Simulation summary

Q: What does HSE06 + SOC give for electrons in ScNbO4 (C2/m)?
A: The Seebeck coefficient at 900 K and a carrier concentration of 1e+18 cm⁻³ is -656 μV/K, the Seebeck coefficient at 900 K and a carrier concentration of 1e+19 cm⁻³ is -458 μV/K, the Seebeck coefficient at 900 K and a carrier concentration of 1e+20 cm⁻³ is -264 μV/K and the Seebeck coefficient at 900 K and a carrier concentration of 1e+21 cm⁻³ is -95 μV/K.

Q: What does HSE06 + SOC give for conduction electrons in BaCu$_2$SnS$_4$ (CBTS) (C2, monoclinic)?
A: The Seebeck coefficient at 900 K and a carrier concentration of 1e+18 cm⁻³ is -515 μV/K, the Seebeck coefficient at 900 K and a carrier concentration of 1e+19 cm⁻³ is -320 μV/K, the Seebeck coefficient at 900 K and a carrier concentration of 1e+20 cm⁻³ is -147 μV/K and the Seebeck coefficient at 900 K and a carrier concentration of 1e+21 cm⁻³ is -53 μV/K.

Q: What does r2SCAN + SOC give for conduction electrons in MgCaP$_2$Se$_6$ (R3, rhombohedral)?
A: The Seebeck coefficient at 900 K and a carrier concentration of 1e+18 cm⁻³ is -695 μV/K, the Seebeck coefficient at 900 K and a carrier concentration of 1e+19 cm⁻³ is -496 μV/K, the Seebeck coefficient at 900 K and a carrier concentration of 1e+20 cm⁻³ is -298 μV/K and the Seebeck coefficient at 900 K and a carrier concentration of 1e+21 cm⁻³ is -104 μV/K.

Q: What does HSE06 + SOC give for holes in Tl$_2$GeS$_3$ (P$\bar{1}$, triclinic)?
A: The Seebeck coefficient at 900 K and a carrier concentration of 1e+18 cm⁻³ is 705 μV/K, the Seebeck coefficient at 900 K and a carrier concentration of 1e+19 cm⁻³ is 506 μV/K, the Seebeck coefficient at 900 K and a carrier concentration of 1e+20 cm⁻³ is 311 μV/K and the Seebeck coefficient at 900 K and a carrier concentration of 1e+21 cm⁻³ is 130 μV/K.

Q: What does r2SCAN + SOC give for holes in Rb2B12H12 (Fm-3) (remark: The holes are so heavy that they may hop rather than move in bands, which the calculation assumes)?
A: The Seebeck coefficient at 900 K and a carrier concentration of 1e+18 cm⁻³ is 985 μV/K, the Seebeck coefficient at 900 K and a carrier concentration of 1e+19 cm⁻³ is 786 μV/K, the Seebeck coefficient at 900 K and a carrier concentration of 1e+20 cm⁻³ is 588 μV/K and the Seebeck coefficient at 900 K and a carrier concentration of 1e+21 cm⁻³ is 389 μV/K.

Task: estimate the HSE06 + SOC result for conduction electrons in ordered GeTe$_{0.5}$Se$_{0.5}$ (Pm, monoclinic).
Answer: Seebeck coefficient at 900 K and a carrier concentration of 1e+18 cm⁻³ 44 μV/K, Seebeck coefficient at 900 K and a carrier concentration of 1e+19 cm⁻³ -60 μV/K, Seebeck coefficient at 900 K and a carrier concentration of 1e+20 cm⁻³ -175 μV/K and Seebeck coefficient at 900 K and a carrier concentration of 1e+21 cm⁻³ -98 μV/K

Q: What does r2SCAN + SOC give for conduction electrons in AuAlTe$_2$ (gold aluminum telluride) (Pccm, orthorhombic)?
A: The Seebeck coefficient at 900 K and a carrier concentration of 1e+18 cm⁻³ is -508 μV/K, the Seebeck coefficient at 900 K and a carrier concentration of 1e+19 cm⁻³ is -315 μV/K and the Seebeck coefficient at 900 K and a carrier concentration of 1e+20 cm⁻³ is -145 μV/K.

Task: estimate the HSE06 + SOC result for electrons in ScWN3 (P21/m).
Answer: Seebeck coefficient at 900 K and a carrier concentration of 1e+18 cm⁻³ -646 μV/K, Seebeck coefficient at 900 K and a carrier concentration of 1e+19 cm⁻³ -449 μV/K, Seebeck coefficient at 900 K and a carrier concentration of 1e+20 cm⁻³ -263 μV/K and Seebeck coefficient at 900 K and a carrier concentration of 1e+21 cm⁻³ -132 μV/K

Q: What does HSE06 + SOC give for holes in Na$_2$P$_2$S$_6$ (P2$_1$/m, monoclinic)?
A: The Seebeck coefficient at 900 K and a carrier concentration of 1e+18 cm⁻³ is 802 μV/K, the Seebeck coefficient at 900 K and a carrier concentration of 1e+19 cm⁻³ is 604 μV/K, the Seebeck coefficient at 900 K and a carrier concentration of 1e+20 cm⁻³ is 406 μV/K and the Seebeck coefficient at 900 K and a carrier concentration of 1e+21 cm⁻³ is 209 μV/K.

Q: What does r2SCAN + SOC give for conduction electrons in Cu$_2$GeTe$_3$ (copper germanium telluride) (Imm2, orthorhombic) (remark: The undoped crystal's own electrons and holes change the coefficient by 10 μV/K or more up to 10²⁰ per cm³ at 300 K, up to 10²¹ at 600 K and up to 10²¹ at 900 K, and the second set's often at heavier doping and lower temperature too. Those values, of which some even have their sign reversed, hang on the overlap, and on giving electrons and holes the same relaxation time. r2SCAN can close a real gap)?
A: The Seebeck coefficient at 900 K and a carrier concentration of 1e+18 cm⁻³ is 1 μV/K, the Seebeck coefficient at 900 K and a carrier concentration of 1e+19 cm⁻³ is 0 μV/K, the Seebeck coefficient at 900 K and a carrier concentration of 1e+20 cm⁻³ is -5 μV/K and the Seebeck coefficient at 900 K and a carrier concentration of 1e+21 cm⁻³ is -38 μV/K.

Task: estimate the HSE06 + SOC result for holes in Ba$_3$Ag$_2$S$_4$ (barium silver sulfide) (C2/m, monoclinic).
Answer: Seebeck coefficient at 900 K and a carrier concentration of 1e+18 cm⁻³ 754 μV/K, Seebeck coefficient at 900 K and a carrier concentration of 1e+19 cm⁻³ 556 μV/K, Seebeck coefficient at 900 K and a carrier concentration of 1e+20 cm⁻³ 360 μV/K and Seebeck coefficient at 900 K and a carrier concentration of 1e+21 cm⁻³ 177 μV/K

Q: What does HSE06 give for conduction electrons in RbSmO$_2$ (rubidium samarium oxide) (R$\bar{3}$m, rhombohedral)?
A: The Seebeck coefficient at 900 K and a carrier concentration of 1e+18 cm⁻³ is -673 μV/K, the Seebeck coefficient at 900 K and a carrier concentration of 1e+19 cm⁻³ is -475 μV/K, the Seebeck coefficient at 900 K and a carrier concentration of 1e+20 cm⁻³ is -281 μV/K and the Seebeck coefficient at 900 K and a carrier concentration of 1e+21 cm⁻³ is -114 μV/K.

Q: What does HSE06 + SOC give for holes in WSeS (tungsten sulfoselenide) (P$\bar{3}$m1, trigonal)?
A: The Seebeck coefficient at 900 K and a carrier concentration of 1e+18 cm⁻³ is 458 μV/K, the Seebeck coefficient at 900 K and a carrier concentration of 1e+19 cm⁻³ is 394 μV/K, the Seebeck coefficient at 900 K and a carrier concentration of 1e+20 cm⁻³ is 206 μV/K and the Seebeck coefficient at 900 K and a carrier concentration of 1e+21 cm⁻³ is 75 μV/K.

Q: What does HSE06 + SOC give for holes in Sr$_6$CaHfB$_6$O$_{18}$ (R$\bar{3}$, rhombohedral) (remark: The holes are so heavy that they may hop rather than move in bands, which the calculation assumes)?
A: The Seebeck coefficient at 900 K and a carrier concentration of 1e+18 cm⁻³ is 847 μV/K, the Seebeck coefficient at 900 K and a carrier concentration of 1e+19 cm⁻³ is 648 μV/K, the Seebeck coefficient at 900 K and a carrier concentration of 1e+20 cm⁻³ is 450 μV/K and the Seebeck coefficient at 900 K and a carrier concentration of 1e+21 cm⁻³ is 252 μV/K.

Task: estimate the r2SCAN + SOC result for holes in Ca$_3$Al$_2$O$_6$ (tricalcium aluminate) (I4/mmm, tetragonal).
Answer: Seebeck coefficient at 900 K and a carrier concentration of 1e+18 cm⁻³ 670 μV/K, Seebeck coefficient at 900 K and a carrier concentration of 1e+19 cm⁻³ 472 μV/K, Seebeck coefficient at 900 K and a carrier concentration of 1e+20 cm⁻³ 277 μV/K and Seebeck coefficient at 900 K and a carrier concentration of 1e+21 cm⁻³ 114 μV/K

Q: What does r2SCAN + SOC give for conduction electrons in SnBS$_3$ (P2$_1$/c, monoclinic)?
A: The Seebeck coefficient at 900 K and a carrier concentration of 1e+18 cm⁻³ is -675 μV/K, the Seebeck coefficient at 900 K and a carrier concentration of 1e+19 cm⁻³ is -477 μV/K, the Seebeck coefficient at 900 K and a carrier concentration of 1e+20 cm⁻³ is -283 μV/K and the Seebeck coefficient at 900 K and a carrier concentration of 1e+21 cm⁻³ is -106 μV/K.